{"compound": "In4BP5", "space_group": "I-4m2", "method": "AM05", "volume [Å³ per atom]": 22.6}